Computed values

DFT-PBEsol predicts that PbMgSSe (C2/m) has a cell volume per atom of 22.9 Å³/atom. PET-OMat-S (machine-learned potential) gives MgBa4Te5 (I4/mmm) a formation energy per atom of -1.51 eV per atom. rVV10 gives PbSr3O4 (I4mm) a hole effective mass mh* harmonically averaged over directions of 0.477 m0 and a highest Gamma-point phonon wavenumber of the calculated cell of 421.8 cm⁻¹. PET-MAD-S 1.6+D3(BJ) (machine-learned potential) predicts that BaZnOTe (Cmcm) has a cell volume per atom of 22.9 Å³/atom. hybrid DFT (HSE06) predicts that HfTa2C2Si (I4mm) has an average DOS within approximately ±0.2 eV of the Fermi level of 0.224 states/eV per atom, an isotropic shear modulus μ (Hill approximation) of 119.5 GPa, an E_Hill of 298.7 GPa, an elastic stiffness constant C11 of 418.4 GPa, an elastic stiffness constant C12 of 140.9 GPa and an elastic stiffness constant C13 of 93.96 GPa. HISS gives Pb2Sn2SeS2Te (Cm) (remark: doubtful) a hole effective mass mh* harmonically averaged over directions of 0.702 m0. PBEsol+U+D3(BJ) predicts that LiSr2AgO4 (P4/mmm) has a hole effective mass mh* harmonically averaged over directions of 0.970 m0. AM05 predicts that ordered Hf0.75Ti0.25RhAs (P-43m) has a frequency of the lowest Γ-point optical mode (negative values denote imaginary frequencies) of 114.8 cm⁻¹. MS2 predicts that SrBaPCl (P3m1) has a cell volume per atom of 36.4 Å³/atom. hybrid DFT (HSE06) predicts that ordered Mg0.6Cd0.4Se (I-4m2) (remark: without LO-TO splitting) has a highest phonon wavenumber at q = 0 (without LO–TO splitting) of 321 cm⁻¹. HISS gives Ni3Pt (R-3m) a net magnetization of 0.83 μ_B/atom. In experiments on Ni0.75Pt0.25 (alloy), the saturation moment per atom is 0.44 μB. MACE-MPA-0 (machine-learned potential) gives FeReB2 (Amm2) a formation energy per atom of -0.23 eV per atom.